{"compound": "H2O adsorbed on fluorinated α-Al2O3(0001) with 5.1 terminal F and 5.1 bridging F per nm²", "system": "intact molecule, surface coverage 0.73 nm^-2", "method": "HSE06-D3//r2SCAN+rVV10", "remark": "not checked against measurements; a bond of the surface opens", "binding energy to the surface (negative if bound) [eV]": -1.34}
{"compound": "In-substitutional B in freestanding ML InSe", "method": "HSE", "remark": "a charge is only barely stable", "ground-state charge for electron chemical potential at midgap [e]": 0.00, "largest stable q (signed) [e]": 1, "most negative stable charge state [e]": 0.00}
{"compound": "a-GaZnO (Ga:Zn = 1:2)", "system": "O atom (neighbours Ga at 1.80 Å (which has 4 O), Zn at 1.88 Å (4 O), Zn at 1.93 Å (5 O)), defect-free, melt-quenched sample 2", "method": "r2SCAN ΔSCF", "remark": "not checked against measurements; a learned potential made the glass", "O 1s core-level shift (CLS) from the mean O binding energy in the pristine film [eV]": -0.45}
{"compound": "an isolated pair of neutral I and Ir atoms", "system": "lowest electronic state found, head-on collision, by centre-of-mass energy", "method": "scalar-relativistic ωB97M-V", "remark": "not checked against measurements", "distance of closest approach r0 at E = 300 eV [Å]": 1.019, "distance of closest approach r0 at E = 1000 eV [Å]": 0.764, "distance of closest approach r0 at E = 3000 eV [Å]": 0.563}
{"compound": "gas-phase ion-pair formation e⁻ + NsBu2 → CH3CHNCH(CH3)CH2CH3⁺ + C2H5⁻ + e⁻", "system": "parent molecule: di-sec-butylaminyl radical", "method": "B2GP-PLYP-D3(BJ)//ωB97X-D3(BJ)", "remark": "not checked against measurements", "thermodynamic energy threshold E_thr at 0 K [eV]": 9.41}
{"compound": "Mg-doped tetragonal (P42/nmc) HfO2 with Mg on 3.12% of cation sites and compensating vacancies on 1.56% of O sites", "system": "Hf31MgO63 SQS supercell, one configuration, matched to the polar phase's (111) plane at -1% biaxial strain, own lowest-energy orientation", "method": "DFT-LDA", "remark": "the same calculation in r2SCAN+rVV10 missed its lab check; the tetragonal cell is distorted, and is tetragonal only on average", "εr^S (static, mean)": 32.2, "static κ normal to the film at fixed strain, fourfold axis about 55° off the film normal": 30.0, "smallest principal component of the clamped static dielectric tensor": 20.7, "ε2^S (static, ε1^S ≤ ε2^S ≤ ε3^S, principal values)": 34.7, "maximum principal value of the clamped static dielectric tensor (constant strain)": 41.2}
{"compound": "InGaZnO4 (amorphous, quench rate = 3 K/ps)", "system": "O atom (bonded to 3 In and 1 Ga; 3.90 Å from the defect) at an O vacancy holding one H (charge +1; as H on metal; the missing O was bonded to 3 In; nearest metals In at 1.9 Å, In at 2.2 Å, In at 2.3 Å, Ga at 2.9 Å and Ga at 3.5 Å)", "method": "LAK on r2SCAN geometries", "remark": "such values missed their lab check; a learned potential made the glass", "¹⁷O quadrupolar coupling constant C_Q [MHz]": 2.10}
{"compound": "Σ25 (710)[001] symmetric tilt grain boundary in rock-salt TiN", "method": "GGA-PBEsol", "remark": "not checked against measurements", "W_sep (work of separation) [J m⁻²]": 1.44}
{"compound": "clean (0001) surface of ruthenium", "system": "AlCl3 adsorbed on a full inhibitor layer of (dimethylamino)trimethylsilane (bound by SiMe3(NMe2) → SiC5H14N* + ½ H2; 1.9 per nm²), at a gas pressure of 10 Pa, in a 1.57 nm² simulation cell", "method": "transition-state theory on rev-vdW-DF2//r2SCAN+rVV10", "remark": "not checked against measurements; the inhibitors move aside, over an unknown barrier; with estimated vibrations", "log10 of the equilibrium fractional coverage by the intact molecule at 250 °C, ignoring reactions": -0.9}
{"compound": "monoclinic hafnia", "space_group": "P2_1/c", "system": "H-C pair (H_i–C_O), charge +1, at a 3-fold site of O, C1 symmetry, local vibrational mode: the 2nd highest of 3, a bend or wag of H across its bond to C", "method": "HSE06 at r2SCAN's lattice", "ω_harm [cm^-1]": 1380}
{"compound": "NiAl", "space_group": "Pm-3m", "system": "free-standing 3 nm thick (100) film, 21 atomic layers, both faces Al-terminated, 300 K, current along [010]", "method": "r²SCAN", "remark": "not checked against measurements", "ballistic conductance per unit width [G₀/nm]": 37.9, "ballistic conductance per unit cross-sectional area [×10¹⁵ S/m²]": 0.977, "ballistic conductance per unit area normalised by its bulk value": 0.989, "conductivity ratio σ/σ_bulk assuming equal, constant relaxation times": 0.969}
{"compound": "near-interfacial H_i defect in an a-Hf0.5Zr0.5O2/a-SiO2 stack", "system": "d = 0.1 Å from interface 1 into a-Hf0.5Zr0.5O2, bonding: 1 O (q = +1), 1 Hf (q = -1)", "method": "HSE", "remark": "one site in one model; a metastable level; includes a wider rearrangement of the stack; not converged with the cell's size; this method missed its lab check; includes rebonding", "vertical trap level ET − EV(a-Hf0.5Zr0.5O2) for charge -1 → 0 [eV]": 0.03, "E_rel (q: -1 → 0, after the vertical transition) [eV]": 1.75, "total mass-weighted displacement, 0/-1 [amu^½ Å]": 23.6}